3-atom rhenium cluster on the bare (110) surface of rutile TiO2, lowest in energy among the flat-lying isomers by r2SCAN+rVV10 (remark: depends on the slab's thickness; the flat form isn't level) → minimum Re–Re distance within the cluster 2.25 Å, shortest distance to a surface O atom 1.97 Å, qB(cluster) 1.24 e, net spin magnetization of the cluster by Hirshfeld partitioning 0.8 μB, cluster–support adhesion energy, E_adh (gas-phase cluster fixed in the adsorbed geometry as reference, positive for binding) 7.25 eV
cluster of 5 Re atoms on the clean (100) surface of distorted cubic TaN, energetically best mounded or standing shape by GGA-PBEsol (remark: a soft, vacancy-free slab, unlike the real crystal) → minimum Re–Re distance within the cluster 2.47 Å, shortest distance to a surface N atom 2.04 Å, qB(cluster) -0.46 e, net spin magnetization of the cluster by Hirshfeld partitioning 0.0 μB, cluster–support adhesion energy, E_adh (gas-phase cluster fixed in the adsorbed geometry as reference, positive for binding) 14.41 eV
Re_3/hydroxylated α-Al2O3(0001) with 15.3 μ-OH per nm², lowest in energy among the flat-lying isomers by r2SCAN+rVV10 (remark: may include a change of the surface itself; the flat form isn't level) → minimum Re–Re distance within the cluster 2.19 Å, shortest distance to a surface O atom 2.25 Å, qB(cluster) 0.09 e, net spin magnetization of the cluster by Hirshfeld partitioning 2.9 μB, cluster–support adhesion energy, E_adh (gas-phase cluster fixed in the adsorbed geometry as reference, positive for binding) 1.99 eV